Calculated properties

At the PBEsol+SOC level, MnAuCuGeSe4 (I-4, tetragonal) shows a calculated Eg of 0.0 eV.
According to HSE06, SrLiAs (P6_3/mmc, hexagonal) has a calculated Eg of 1.9 eV.
At the r²SCAN level, PtCuW2 (P4/mmm, tetragonal) shows a volume of 15 Å3/atom.
At the PBEsol+SOC level, HfScMg (P3m1, trigonal) shows a volume of 22 Å3/atom.
According to r²SCAN, WC-type niobium nitride (P-6m2, hexagonal) has an a of 2.953 angstrom, a c-axis lattice parameter of 2.876 angstrom, a crystallographic density Dx of 8.174 g/cm3, a mean nearest-neighbour distance of 2.230 angstrom, a shortest bond length from N to its first coordination sphere of 2.230 angstrom and a distance from nitrogen to the furthest atom in its first coordination sphere of 2.230 angstrom. Experimentally, it has a = 2.95 Å (WC type, Nb-rich limit of homogeneity range). Experimentally, NbN (NaCl type, Fm-3m) has a density of 8.4 g/cm³.
At the PBEsol level, CdZn2S2Se (C222) (+1.5% biaxial strain in the (001) plane) (remark: without LO-TO splitting) shows a highest Γ-point phonon frequency of 304 cm^-1.
At the PET-OMat-S (machine-learned potential) level, Cr7Al2 (P-3m1) shows a lowest optical phonon frequency at Γ (imaginary shown as negative) of 150.0 cm^-1.
At the rev-vdW-DF2 level, Na3Ag2AuF6 (C2/m) (+1.6% biaxial strain in the (001) plane) shows a volume of 16 Å3/atom.
According to HSE06, Zn3La2Sr (P4/mmm, tetragonal) (fixed CaLa2Zn3 cell) has a calculated Eg of 0.0 eV.
According to r²SCAN, CsAcOSe (R3m) has a volume of 31 Å3/atom.
At the MS2 level, MoZn3O6 (R3, rhombohedral) (remark: doubtful: it includes the strain energy of another functional's geometry) shows a formation energy from the elements of -1.5 eV atom⁻¹.
According to PBEsol, AlTi5C2 (P-6m2, hexagonal) has a K0 of 144 GPa.
At the LAK level, Ag2Ti2C (R-3m, rhombohedral) shows a DOS within ~0.2 eV of EF of 0.422 states/eV per atom.
According to B3PW91, SiSn (P-6m2, hexagonal) (+1.6% biaxial strain parallel to (0001)) has a volume of 28 Å3/atom.
At the HSE06 level, InPt2Al (Cmcm, orthorhombic) shows a volume of 17 Å3/atom.
According to rVV10, Pt2HfS2Se4 (Cm, monoclinic) has a calculated lowest direct band-gap energy E_dir of 0.662 eV.